DFT results

compound; space group; system; method; remark; result
amorphous InGaZnO_x (In/Ga/Zn molar ratio 1/2/1); -; "O atom (bonded to 1 In and 2 Zn; to 2 In and 1 Zn without the defect; 3.48 Å from the defect) at an O vacancy holding one H (charge -1; as H on metal; the missing O was bonded to 1 Ga and 3 Zn; nearest metals Zn at 1.7 Å, Zn at 1.8 Å, Zn at 2.3 Å, Ga at 2.8 Å and In at 3.5 Å)"; LAK on r2SCAN geometries; "such values missed their lab check; a learned potential made the glass; metals trap two of the electrons, and in HSE06 such forms are almost never as stable as charge +1"; quadrupole coupling C_Q of ¹⁷O 5.44 MHz
clean RuAl(110); -; "surface Ru atom (bonded to H, 6 Al and 4 Ru, and to Si of the adsorbate; 0.1 Å above the adsorbate-free surface's top heavy atom; one of 4 alike) beside reacted Si2H6 (split into 2 × SiH (on Ru) and 4 × H (on Ru)), coverage 1.00 per nm²"; PBEsol ΔSCF on r2SCAN+rVV10 geometries; "its lab check passed, but had no case like this; other products may be lower"; core-level Ru 3d5/2 binding-energy shift (relative to the substrate's own line) 0.33 eV
Cu2O(100) with 5.6 bridging OH per nm² (a model of copper's native oxide), carrying the product of O-H* + Ru(PhEt)(Et-chd) → O-Ru(PhEt)(Et-chd·H)*; -; reaction Ru(PhEt)(Et-chd·H)* + H2 → RuH(PhEt)* + Et-chd·H2, 1.43 nm² cell; r2SCAN+rVV10; -; length of the new Ru-H bond in the product 1.66 Å
wurtzite ZnO; No. 186; interstitial lithium atom, charge +1, atom: O with 1 Li at 1.92 Å and 4 Zn at 2.01 to 2.05 Å, 1.9 Å from the defect; r2SCAN; -; "Bader charge of O (ground state) -1.32 e; change in the Bader charge of O (from the perfect crystal) -0.05 e"
gaseous GaMe2(NC4H8); -; name: dimethyl(pyrrolidino)gallium; ωB97M-V without VV10//ωB97X-D3(BJ); -; dipole moment 0.15 D
reaction ZrCl(NH2)3⁺(g) → Zr(NH2)3⁺(g) + Cl(g); -; -; ωB97M-V//ωB97X-D3(BJ); not checked against measurements; dissociation energy at 0 K 2.30 eV
the gas-phase dissociative ionization e⁻ + CF3CH2OH → OCH2CF3 + H⁺ + 2 e⁻; -; parent molecule: 2,2,2-trifluoroethanol; r2SCAN-D4//ωB97X-D3(BJ); -; thermochemical threshold energy at 0 K 17.88 eV
reaction Ru(Me-amd)(CO)2* → Ru(CO)2* + Me-amd* on Ru(0001); -; Me-amd: N,N'-dimethylacetamidinate; harmonic transition-state theory on rev-vdW-DF2; "this method missed its lab check on barriers; DFT didn't follow the whole path"; "log10 of the forward rate constant in s⁻¹ (200 °C) 2.0; log10 of the forward rate constant in s⁻¹ (300 °C) 4.2; log10 of the forward rate constant in s⁻¹ (400 °C) 5.7; log10 of the backward rate constant in s⁻¹ (300 °C, per site at unit coverages) 3.6"